zirconium titanium sulfide (ZrTi₃S₈) [R-3m, No. 166] by r2SCAN+D3(BJ) -> elastic stiffness c13 10.26 GPa, elastic stiffness c33 40.05 GPa, elastic stiffness c44 4.00 GPa, Poisson's ratio from the Hill-averaged bulk and shear moduli 0.282